Crystal & Space group & Case & Method & Remark & Result \\
\hline
tetragonal W$_3$Si$_4$ & No. 139 & - & TM & - & average DOS within approximately ±0.2 eV of the Fermi level 0.162 states/eV per atom \\
rhombohedral TaSe$_2$ & No. 166 & uniaxially strained by -2.25% along [11$\bar{2}$0] & rev-vdW-DF2 & - & average DOS within approximately ±0.2 eV of the Fermi level 0.545 states/eV per atom; average Fermi velocity 5.017 10⁵ m/s \\
tetragonal CdZnOS & No. 129 & - & DFT (PBEsol) & - & average DOS within approximately ±0.2 eV of the Fermi level 0.218 states/eV per atom \\
V2MoFe & Fm-3m & - & r²SCAN-L & - & average DOS within approximately ±0.2 eV of the Fermi level 0.480 states/eV per atom \\
AuB & P-3m1 & on the lattice of PtB & DFT-LDA & - & average DOS within approximately ±0.2 eV of the Fermi level 0.443 states/eV per atom; average Fermi velocity 6.485 10⁵ m/s \\
AuSbSe2 & R-3m & on the lattice of InSbSe2 & DFT-LDA & - & average DOS within approximately ±0.2 eV of the Fermi level 0.368 states/eV per atom; average Fermi velocity 6.467 10⁵ m/s \\
cubic RhSn$_2$ & No. 225 & - & r²SCAN+rVV10 & - & average DOS within approximately ±0.2 eV of the Fermi level 0.357 states/eV per atom; average Fermi velocity 9.018 10⁵ m/s \\
NbZn2Mg & P4/mmm & on the lattice of NbZn2Al & MS2 & - & average DOS within approximately ±0.2 eV of the Fermi level 0.425 states/eV per atom; average Fermi velocity 4.462 10⁵ m/s \\
orthorhombic TaMo & No. 38 & - & DFT (PBEsol) & - & average DOS within approximately ±0.2 eV of the Fermi level 0.745 states/eV per atom \\
VIr2Rh & P4/mmm & -2% biaxial strain in the (110) plane & DFT (PBEsol) & - & average DOS within approximately ±0.2 eV of the Fermi level 0.524 states/eV per atom; average Fermi velocity 5.005 10⁵ m/s; energy relative to the unstrained structure 25.89 meV/atom; average in-plane stress (tensile positive) -15.86 GPa \\
CsCl-type CoSi & No. 221 & uniaxially strained by +1% along [001] & DFT-LDA & - & average DOS within approximately ±0.2 eV of the Fermi level 0.968 states/eV per atom; average Fermi velocity 2.659 10⁵ m/s; spin polarization around the Fermi energy -28.25 %; maximum spin magnetic moment on a single atom 0.218 μB; energy relative to the unstrained structure -0.154 meV/atom; uniaxial stress σ (positive in tension) -0.517 GPa \\
Mg7In & P-6m2 & - & HSE06 hybrid DFT & - & average DOS within approximately ±0.2 eV of the Fermi level 0.331 states/eV per atom \\
orthorhombic TiTa$_2$Ru & No. 71 & - & AM05 & - & average DOS within approximately ±0.2 eV of the Fermi level 0.590 states/eV per atom; average Fermi velocity 5.083 10⁵ m/s \\
PdIn & Pm-3m & -0.8% uniaxial strain along [110] & DFT (PBEsol) & - & average DOS within approximately ±0.2 eV of the Fermi level 0.344 states/eV per atom; average Fermi velocity 10.09 10⁵ m/s; energy relative to the unstrained structure 0.220 meV/atom; uniaxial stress σ (positive in tension) -0.733 GPa \\
Ti2Sn & P63/mmc & at 4 GPa & PBEsol+SOC & doubtful: the average over energy may be far from the value at the Fermi level itself, and can even change the other way & average DOS within approximately ±0.2 eV of the Fermi level 0.599 states/eV per atom \\
cubic Cu$_3$AsS$_4$ & No. 215 & at 0.5 GPa & r2SCAN meta-GGA & - & average DOS within approximately ±0.2 eV of the Fermi level 0.267 states/eV per atom \\